Calculated properties

* YCuAl2 [C2/m], neutral Cu vacancy (site 1 of 2), 36-atom cell: SOGGA density of states within about 0.4 eV of the Fermi energy 0.553 states/eV per atom
* CdHg2Zn2Te5 [R3m]: r²SCAN+SOC (remark: doubtful: it includes the strain energy of another functional's geometry) formation energy -0.4 eV/atom